Calculated properties

With hybrid DFT (HSE06), we obtain for Sr2Ga2Ge(010) (space group C2/m) (d_slab = 8.4 Å) (remark: doubtful: it includes the strain energy of another functional's geometry) a surface energy of 0.74 J m-2. With DFT (r2SCAN), we obtain for HfWO4(100) (space group P4/nmm) (d_slab = 5.3 Å) an average nearest-neighbor distance of 2.053 angstrom and a film thickness t from the outermost nuclear positions of 3.733 angstrom. With mBEEF, we obtain for the (100) surface of MgCd4S5 (space group I-4m2) (6.2 Å film) an E_vac − E_VBM of 6.28 eV. With hybrid DFT (HSE06), we obtain for CsCl-type LaIn (space group Pm-3m) a near-Fermi-level density of states (DOS, window half-width ≈ 0.4 eV) of 0.431 states/eV per atom. Calculations on AgAuSn2Sb2 (space group P-4m2) with hybrid DFT (HSE06) yield a theoretical band gap of 0.00 eV. With PET-OMat-S (machine-learned potential), we obtain for an As-on-Te substitution (site 2 of 2) in Ge7S2Se3Te2 (space group Cm) (1 of 6 replaced) a ΔE_sub of 0.35 eV. Calculations on an Al-on-Si substitution (site 1 of 4) in SnSi4C5 (space group Cm) (1 of 12 replaced) with DFT (r2SCAN) yield an a of 10.58 angstrom, a lattice parameter b of 3.159 angstrom, a unit cell dimension c of 7.834 angstrom, a mean distance between the dopant and its 4 nearest neighbours of 2.000 angstrom and a per-atom volume change ΔV/V0 of 1.004 %. Calculations on Ru4NiPt3Al8 (space group I4/mmm) with DFT (r2SCAN) yield an atomic volume of 13.3 Å3/atom. Calculations on Cd2HgSe2Te (space group Imm2) with hybrid DFT (HSE06) yield a theoretical Eg (direct) of 0.709 eV. With DFT (r2SCAN), we obtain for a neutral Ca vacancy in Ca2NBr (space group R-3m) (28-atom cell) a theoretical widest DOS gap near the Fermi level EF of 2.156 eV and a theoretical energy of the lowest unoccupied state relative to the highest occupied state of 0.536 eV. With EAM (force field), we obtain for Zr3Au(110) (space group P4/mmm) (d_slab = 9.0 Å) a surface energy of 1.26 J m-2. With DFT (r2SCAN), we obtain for a Co-on-Fe substitution in WFe4Zn (space group F-43m) (1 of 16 replaced) a near-Fermi-level density of states (DOS, window half-width ≈ 0.4 eV) of 0.603 states/eV per atom, a near-EF spin polarization of 13.83 %, a total spin moment ms of the cell of 31.44 Bohr magnetons and a largest on-site spin moment of 2.474 Bohr magnetons. Calculations on a Li-on-Ga substitution in BaZnGa (space group P-6m2) (1 of 8 replaced) with PET-OMat-S (machine-learned potential) yield a ΔE_sub of 0.76 eV. With r2SCAN+D3(BJ), we obtain for a 2D sheet of Mo3S2Se4 (space group Cm) (1 ML) an average electron effective mass of 0.50 mₑ. With DFT (LDA), we obtain for a Zn-on-Al substitution (site 4 of 5) in Ti4CuAl5 (space group P3m1) (1 of 20 replaced) (remark: doubtful: it includes the strain energy of another functional's geometry) a ΔE_sub of 0.46 eV. Calculations on PtCu5(001) (space group P2/m) (d_slab = 12.5 Å) with DFT (r2SCAN) yield a workfunction of 4.89 eV. With HISS, we obtain for Nb2Te3(110) (space group P21/m) (d_slab = 9.5 Å) (remark: doubtful: it includes the strain energy of another functional's geometry) a surface energy of 0.76 J m-2. With MACE-MPA-0 (machine-learned potential), we obtain for TiNiGe (space group Pnma) an enthalpy of formation of -0.68 eV per atom. With TASK, we obtain for Tl2HgBr4(100) (space group C2/m) (d_slab = 11.8 Å) a theoretical Eg (direct) of 2.732 eV. Calculations on CsKIn2F6 (space group R3) with DFT (PBEsol) yield an enthalpy of formation of -2.47 eV per atom. Calculations on Ga8Se3S5 (space group Cm) with rev-vdW-DF2 yield an atomic volume of 23.0 Å3/atom. Calculations on K2HgSnSe4(100) (space group I-42m) (d_slab = 12.0 Å) with LAK yield an electron affinity of 3.58 eV. With DFT (r2SCAN), we obtain for O substituting for F in CaF2 (space group Fm-3m) (6.25% O) an a of 5.453 angstrom, a mean distance between the dopant and its 4 nearest neighbours of 2.385 angstrom and a per-atom volume change ΔV/V0 of 0.741 %. With DFT (r2SCAN), we obtain for Ti3Rh4Pd (space group P4/mmm) an atomic volume of 14.7 Å3/atom.